Sn27O52 (P2/m), gap: G0W0, wavelength: 589, thickness: 500 by r²SCAN → calculated Kane energy of the transition across the least direct gap 0.38 eV
CaHf3B8 (P6/mmm) by Ziman's formula (on r2SCAN's electron-phonon coupling, with PBEsol's spin-orbit correction) → rise of the phonon-limited resistivity with temperature at 300 K 0.507 % per K